r2SCAN predicts that Pr2SbO2 (I4/mmm) has a width of the clear window above the lowest plasmon of 0.71 eV, a width of the hyperbolic range of photon energy of 1.72 eV, a chroma C* of 43, a lightness L* of 46.4, a redness a* of 43 and a yellowness b* of -4.

r2SCAN+D4 predicts that Y4BiTe3 (R-3m) has a width of the clear window above the lowest plasmon of 0.00 eV, a width of the hyperbolic range of photon energy of 0.00 eV, a chroma C* of 3, a lightness L* of 57, a redness a* of -2 and a yellowness b* of -1.

r2SCAN predicts that BiReO4 (Cmcm) has a width of the clear window above the lowest plasmon of 0.98 eV, a width of the hyperbolic range of photon energy of 0.90 eV, a chroma C* of 25, a lightness L* of 67, a redness a* of 3 and a yellowness b* of 25.

r2SCAN gives InZr2Te4 (C2/m) a width of the clear window above the lowest plasmon of 0.00 eV, a width of the hyperbolic range of photon energy of 0.22 eV, a chroma C* of 9, a lightness L* of 59.2, a redness a* of 9 and a yellowness b* of 0.0.